trigonal ordered In₂.₅Al₀.₅NAs₂ in #156 / r2SCAN+rVV10 / density of states within about 0.4 eV of the Fermi level 0.077 states/eV per atom
FeNi2GeO6 in R3 / HSE06 hybrid DFT (remark: doubtful: the cells may differ in a second way, such as a distortion that only some of them made, so their differences needn't come from the stated change) / density of states within about 0.4 eV of the Fermi level 0.191 states/eV per atom
orthorhombic Cu₃Sr₅ in #69, Mn-on-Cu substitution (8-fold site), 1 in every 12 substituted / r2SCAN meta-GGA / density of states within about 0.4 eV of the Fermi level 0.700 states/eV per atom / spin polarisation near the Fermi level -4.22 % / net spin moment of the cell 4.4 μB / largest spin moment on one atom 4.940 μB
monoclinic ordered Hf₀.₅Zr₁.₅S₃ in #12 / r2SCAN meta-GGA / density of states within about 0.4 eV of the Fermi level 0.396 states/eV per atom
tetragonal ordered Sn₀.₂₅Ge₀.₇₅ in #122 / HSE06 hybrid DFT / density of states within about 0.4 eV of the Fermi level 0.018 states/eV per atom
tetragonal PRh₅Zr in #123, neutral interstitial H, calculated in a cell of 28 atoms / AM05 / density of states within about 0.4 eV of the Fermi level 0.694 states/eV per atom
orthorhombic AuCu₄La₂Si₃ in #21, Sb-on-Si substitution (4-fold site), 1 in every 9 substituted / WC / density of states within about 0.4 eV of the Fermi level 0.432 states/eV per atom
trigonal HfMo₃V₈ in #156 / DFT (PBEsol) / density of states within about 0.4 eV of the Fermi level 0.828 states/eV per atom
tetragonal Mo₄Pd₄V₇W in #107 / HSE06 hybrid DFT (remark: doubtful: the average over energy may be far from the value at the Fermi level itself, and can even change the other way) / density of states within about 0.4 eV of the Fermi level 0.456 states/eV per atom
triclinic Ir₂NiPtRh₃ in #2 / HISS / density of states within about 0.4 eV of the Fermi level 0.732 states/eV per atom / energy of mixing from Ir2Rh3Pt2 and Ir2Rh3Ni2 in the C2/m structure -7.005 meV/atom
SrMgZnAuGa2 in C2/m / r2SCAN meta-GGA / density of states within about 0.4 eV of the Fermi level 0.333 states/eV per atom / energy of mixing from SrMgZn2Ga2 and SrMgAu2Ga2 in the P-3m1 structure 0.040 meV/atom
tetragonal SnZr₂ in #139, neutral Zr interstitial, calculated in a cell of 27 atoms / DFT (PBEsol) (remark: doubtful: the average over energy may be far from the value at the Fermi level itself, and can even change the other way) / density of states within about 0.4 eV of the Fermi level 0.789 states/eV per atom
MgSc6Cu5 in Cmmm, neutral Sc vacancy (next to 6 Cu, 2 Mg and 6 Sc), 36-atom cell / HSE06 hybrid DFT / density of states within about 0.4 eV of the Fermi level 0.567 states/eV per atom
rhombohedral Ag₄GeSb₃Te₈ in #166, Se-on-Te substitution (next to 3 Ag and 3 Sb), 12.5% Se doping / HSE06 hybrid DFT / density of states within about 0.4 eV of the Fermi level 0.221 states/eV per atom
trigonal CoNiPd in #156, Au-on-Ni substitution (site 3 of 4), 25% Au doping / DFT (PBEsol) / density of states within about 0.4 eV of the Fermi level 1.099 states/eV per atom / spin polarisation near the Fermi level -56.62 % / net spin moment of the cell 10.02 μB / largest spin moment on one atom 1.892 μB
tetragonal Co₂EuP₂ in #139, Ru-on-Co substitution, 1 in every 10 substituted / DFT (PBEsol) / density of states within about 0.4 eV of the Fermi level 1.474 states/eV per atom / spin polarisation near the Fermi level 62.11 % / net spin moment of the cell 38.53 μB / largest spin moment on one atom 6.588 μB